Simulation summary

When InVC₂ (indium vanadium carbide) (P6₃mc) is calculated with PBEsol, the Voigt–Reuss–Hill shear modulus is 46.16 GPa, the isotropic Young's modulus in the Voigt–Reuss–Hill (VRH) scheme is 125.3 GPa, the elastic stiffness coefficient c11 is 228.8 GPa, the elastic stiffness coefficient c12 is 133.4 GPa and the elastic stiffness coefficient c13 is 92.69 GPa.
We ran LDA on In₃P₂As (Imm2) and found that its Voigt–Reuss–Hill shear modulus is 31.87 GPa and its isotropic Young's modulus in the Voigt–Reuss–Hill (VRH) scheme is 82.56 GPa.